First-principles data

| Crystal | System | Functional | Result |
|---|---|---|---|
| rocksaline MgWN₂ | temperature: 300 | Boltzmann equation in PET-MAD, on a structure that the potential relaxed and DFT didn't | mean phonon thermal conductivity κph at room temperature from the Peierls-Boltzmann equation with a learned interatomic potential 66.15 W m⁻¹ K⁻¹; MLIP-BTE lattice thermal conductivity κL in the best-conducting direction at room temperature 83.70 W m⁻¹ K⁻¹; phonon thermal conductivity κph in the direction where it is lowest, from the Boltzmann equation with an ML potential at room temperature 31.06 W m⁻¹ K⁻¹; ratio of largest to smallest principal lattice thermal conductivity at room temperature from the phonon Boltzmann equation with a machine-learnt potential 2.69; isotopically pure mean κL at room temperature (MLIP, BTE) 75.41 W m⁻¹ K⁻¹; average phonon linewidth as a percentage of frequency at room temperature from a BTE calculation with a machine learning potential (MLP) 0.4 % |
| K₂NaCuF₆ elpasolite | - | DFT-r2SCAN | ΔHf -2.60 eV/atom |